Pt₆SiGe₂ [P6̄]; DFT (PBE); N(E) within ~0.4 eV of E_F: 0.217 states/eV per atom
Ru₇Ir₃ [P3m1], Mn-on-Ru substitution (site 6 of 7), doped with 14.3% manganese; DFT (PBEsol); N(E) within ~0.4 eV of E_F: 0.887 states/eV per atom
TaNb2N3 [Cm], C substituting for N (next to 3 Nb and 3 Ta), 1 in 18; DFT (PBEsol) (remark: doubtful); N(E) within ~0.4 eV of E_F: 0.175 states/eV per atom
LaYAl4 [F-43m]; SCAN; N(E) within ~0.4 eV of E_F: 0.520 states/eV per atom